Compound  Symmetry  Method  Calculated smallest direct gap [eV]
Sb$_2$O$_5$  #62  HSE06  2.34